Computed values

We ran DFT (PBEsol) on a (112̄0)-oriented surface of Sn₂SbBr (P6̄m2) (8.5 Å film) (remark: doubtful) and found that its work function is 4.3 eV.

Experiment gives NiSi (Pnma) a work function of 4.82 eV. We ran PBE+D2 on a (100)-oriented surface of MnP-type NiSi (10.2 Å film) and found that its work function is 4.8 eV.

When a (110)-oriented surface of HfTiN₂ (P4/mmm) (6.5 Å film) is calculated with DFT (r2SCAN), the work function is 2.2 eV.

When an atomically thin sheet of NbSSe (P3̄m1) (4 layers) is calculated with DFT (PBEsol), the work function is 5.8 eV.

When the (100) surface of TiNbO4 (I-4m2) (5.9 Å film) is calculated with DFT (PBE), the work function is 3.7 eV.

We ran DFT (PBE) on a (110)-oriented surface of VWSi₄ (C2/m) (5.9 Å film) and found that its work function is 4.9 eV.

We ran DFT (PBE) on the (11-20) surface of ZrTaN2 (P-6m2) (9.2 Å film) and found that its work function is 3.9 eV.

When a (001)-oriented surface of Ru₂GeSi (P2₁) (4.8 Å film) is calculated with DFT (PBE), the work function is 4.6 eV.